- monoclinic Ge7 Pb3 Sn6 [Pm], pressurized to 1 GPa: DFT (r2SCAN) density of states within about 0.4 eV of the Fermi level 0.177 states/eV per atom
- orthorhombic P1 Sn1 Te2 Y4 [Imma], C2/m ordering, 62% unlike pairs: MVS density of states within about 0.4 eV of the Fermi level 0.249 states/eV per atom
- trigonal Al5 In1 P3 Sb3 [P3m1], biaxial ε∥ = +1.6%, (0001) plane: DFT (PBEsol) density of states within about 0.4 eV of the Fermi level 0.070 states/eV per atom, energy relative to the unstrained cell 4.790 meV/atom, mean in-plane stress, positive in tension 1.886 GPa
- tetragonal Ca3Mn2O7: PBEsol+SOC (remark: not the ground state) density of states within about 0.4 eV of the Fermi level 0.356 states/eV per atom, largest spin moment on one atom 2.563 μB, largest orbital moment on one atom, in size 0.030 μB
- monoclinic Co1 Ge2 Ir2 Pt1 Si6 [Pm], biaxial ε∥ = -1%, (001) plane: MS-PBEl density of states within about 0.4 eV of the Fermi level 0.281 states/eV per atom
- cubic O12 Re1 U3 [Im-3m]: PBEsol+U (remark: doubtful) density of states within about 0.4 eV of the Fermi level 0.291 states/eV per atom, spin polarisation near the Fermi level 69.81 %
- Ti6W5Al [Immm]: DFT (PBEsol) density of states within about 0.4 eV of the Fermi level 1.115 states/eV per atom
- monoclinic As1 In3 S3 [P2_1/m]: DFT (PBEsol) density of states within about 0.4 eV of the Fermi level 0.181 states/eV per atom, shear modulus (Hill average) 26.84 GPa, Young's modulus (Hill average) 69.16 GPa, Poisson's ratio (Hill average) 0.288, longitudinal speed of sound in a polycrystal 4.100 km/s, transverse speed of sound in a polycrystal 2.236 km/s
- orthorhombic Al1 Fe1 Mn2 Nb2 [Cmcm]: hybrid DFT (HSE06) density of states within about 0.4 eV of the Fermi level 0.532 states/eV per atom, spin polarisation near the Fermi level -15.16 %, largest spin moment on one atom 2.916 μB
- monoclinic Mo1 Pt3 S8 [C2/m]: r2SCAN+rVV10 density of states within about 0.4 eV of the Fermi level 0.284 states/eV per atom
- trigonal Co5 Ge4 Ni2 [P3m1]: DFT (PBEsol) density of states within about 0.4 eV of the Fermi level 0.933 states/eV per atom, spin polarisation near the Fermi level -25.24 %, largest spin moment on one atom 1.052 μB
- tetragonal manganese mononitride (MnN) [I4/mmm], biaxial ε∥ = -1%, (001) plane: hybrid DFT (HSE06) density of states within about 0.4 eV of the Fermi level 0.211 states/eV per atom, largest spin moment on one atom 3.553 μB [experiment: unstrained MnN (θ, tetragonally distorted rocksalt, I4/mmm): ordered moment = 3.3 μB (for Mn, 298 K, neutron powder diffraction)]
- orthorhombic Al1 In5 P3 Sb3 [Amm2], ε_[010] = +2.4%, uniaxial: DFT (PBEsol) density of states within about 0.4 eV of the Fermi level 0.376 states/eV per atom, energy relative to the unstrained cell 4.752 meV/atom, uniaxial stress, positive in tension 2.680 GPa
- orthorhombic Br10 Cl2 Cs3 Ir2 Rb1 [Pmm2], pressurized to 2 GPa: DFT (r2SCAN) density of states within about 0.4 eV of the Fermi level 0.540 states/eV per atom, largest spin moment on one atom 0.586 μB
- tetragonal Ag2 Ni1 Pd9 [P4/mmm]: DFT (r2SCAN) density of states within about 0.4 eV of the Fermi level 1.041 states/eV per atom, spin polarisation near the Fermi level -31.11 %
- Mo6Ni7 [R-3m], +3% uniaxial strain along [1-100]: DFT (PBEsol) density of states within about 0.4 eV of the Fermi level 1.195 states/eV per atom, energy relative to the unstrained cell 8.556 meV/atom, uniaxial stress, positive in tension 7.766 GPa
- tetragonal Au2 B2 C1 U1 [I4/mmm]: DFT (r2SCAN) density of states within about 0.4 eV of the Fermi level 0.504 states/eV per atom, largest spin moment on one atom 2.585 μB
- rhombohedral Bi4 Ga7 P2 Sb1 [R3m]: DFT (LDA) density of states within about 0.4 eV of the Fermi level 0.113 states/eV per atom
- tetragonal Co1 Rh1 Ti1 Tl1 [I-4m2]: hybrid DFT (HSE06) density of states within about 0.4 eV of the Fermi level 0.288 states/eV per atom, largest spin moment on one atom 1.816 μB
- W2Ni6SiGe3 [I4mm], on the lattice of W2Ru6SiGe3: DFT (PBEsol) density of states within about 0.4 eV of the Fermi level 0.677 states/eV per atom
- orthorhombic Rh1 Sn2 [Pnma]: DFT (LDA) density of states within about 0.4 eV of the Fermi level 0.481 states/eV per atom
- rhombohedral Ge1 In1 Te2 [R-3m]: WC density of states within about 0.4 eV of the Fermi level 0.400 states/eV per atom
- MgCu2SiS2TeSe [Cm], Cm order with 50% unlike pairs: DFT (r2SCAN) density of states within about 0.4 eV of the Fermi level 0.156 states/eV per atom, energy relative to the Cm order with 67% unlike pairs 103.9 meV/atom
- cubic C6 Cs2 Fe1 Mn1 N6 [Fm-3m]: DFT (PBEsol) density of states within about 0.4 eV of the Fermi level 0.265 states/eV per atom, spin polarisation near the Fermi level -91.09 %, shear modulus (Hill average) 32.63 GPa, Young's modulus (Hill average) 87.39 GPa, elastic constant C11 240.7 GPa, elastic constant C12 15.35 GPa
- cubic dichromium phosphide (Cr2P) [Fm-3m]: DFT (PBEsol) density of states within about 0.4 eV of the Fermi level 1.208 states/eV per atom, spin polarisation near the Fermi level 42.99 %, shear modulus (Hill average) 43.63 GPa, Young's modulus (Hill average) 120.3 GPa, highest zone-centre vibration of the computed cell 418.7 cm⁻¹, largest spin moment on one atom 1.557 μB
- FeRuZn6 [Cmcm]: hybrid DFT (HSE06) density of states within about 0.4 eV of the Fermi level 0.159 states/eV per atom, largest spin moment on one atom 2.761 μB
- triclinic S1 Ta6 [P-1]: MS1 density of states within about 0.4 eV of the Fermi level 0.631 states/eV per atom
- orthorhombic Mn4 Sm2 Sn4 Y1 [Immm]: DFT (r2SCAN) density of states within about 0.4 eV of the Fermi level 1.089 states/eV per atom, spin polarisation near the Fermi level 21.61 %, largest spin moment on one atom 5.397 μB
- orthorhombic Mg3 Ni6 Ta1 V2 [Cmmm]: DFT (r2SCAN) density of states within about 0.4 eV of the Fermi level 0.741 states/eV per atom, shear modulus (Hill average) 58.91 GPa, Young's modulus (Hill average) 154.3 GPa, Poisson's ratio (Hill average) 0.310, longitudinal speed of sound in a polycrystal 5.334 km/s, transverse speed of sound in a polycrystal 2.799 km/s
- trigonal Ge4 Ir1 [P3_121], +2% strain along the [11-20] axis, no transverse cell relaxation: hybrid DFT (HSE06) density of states within about 0.4 eV of the Fermi level 0.155 states/eV per atom, energy relative to the unstrained cell 4.359 meV/atom, uniaxial stress, positive in tension 3.981 GPa
- tetragonal Al1 Co3 Zn2 [I4/mmm]: DFT (PBEsol) density of states within about 0.4 eV of the Fermi level 1.179 states/eV per atom
- La4GeAsSe2 [Cmmm]: DFT (PBEsol) density of states within about 0.4 eV of the Fermi level 0.369 states/eV per atom, energy relative to the P2/m order -0.180 meV/atom